Computed values

Ba8Au2P2TeSeS2 (Pm); HSE06; mixing energy relative to Ba4AuPSeS and Ba4AuPTeS in the Pm structure -12.85 meV per atom